We ran r²SCAN+rVV10 on Sr-terminated SrZrO₃(101) with an In(101) overlayer (remark: this method failed a lab check: a work of adhesion's change between two substrates) and found that its work of separation is 0.770 J m⁻² and its work of adhesion (lesser of the work of separation and twice the metal surface energy) is 0.770 J m⁻².